Computed values

## Mn13Ge2I24 (P-1)
r2SCAN+U+rVV10 results
formation energy: -0.70 eV/atom

## Al1 Li1 Sb2 Se2 Sr3 (P2_1/c, monoclinic)
DFT-r2SCAN results
electronic permittivity by r2SCAN: 6.79

## C6 In4 Zr9 (R-3m, rhombohedral)
DFT-r2SCAN results
volume: 17.0 Å³/atom

## Ga1 Ge1 Hf2 Te2 (P6_3/mmc, hexagonal)
r2SCAN+rVV10 results
volume: 24.1 Å³/atom

## Nb3HC2O (P-3m1)
DFT-r2SCAN results
density: 6.96 g/cm³
cohesive energy: 6.62 eV/atom
states at Fermi level: 0.335 per eV per atom

## Ga7 Ir1 O28 Ti8 (P1, triclinic)
DFT-HSE06 results
volume: 12.8 Å³/atom

## B3 Ir1 Ta1 (Cmcm, orthorhombic), (1 3 1) face
DFT-r2SCAN results
surface energy: 1.63 J/m2

## La1 Ni1 Sn2 (Cmcm, orthorhombic), (1 1 1) face, non-spin-polarized
DFT-r2SCAN results
surface energy: 0.98 J/m2

## Bi1 O9 Ta3 (P2_1/m, monoclinic)
DFT-HSE06 results
computed band gap: 4.29 eV

## Ag2 Na3 Pt1 Sn3 (Pnma, orthorhombic)
DFT-r2SCAN results
formation energy: -0.28 eV/atom

## AgHg2InS4 (I-42m)
r2SCAN+rVV10 results
formation energy: -0.38 eV/atom

## Tc4 Ti2 V3 (P-3m1, trigonal)
DFT-r2SCAN results
density: 8.36 g/cm³
energy above competing phases: 61 meV/atom
cohesive energy: 5.81 eV/atom
states at Fermi level: 0.46 per eV per atom